First-principles data

| Formula | Space group | Case | Theory | DC dielectric constant specified in the AMSET settings | Polar phonon effective energy ħω_eff [meV] |
|---|---|---|---|---|---|
| ZnSbAs | P41212 | temperature: 600, bands: hse06, carriers: electrons, doping: 19 | phonons at Γ and the response to a field (r2SCAN) | 12.6 | 23 |